HSE12s predicts that H6O2ICl in No. 160 (-3% isotropic strain within the (0001) plane) has a calculated minimum direct energy gap of 5.563 eV.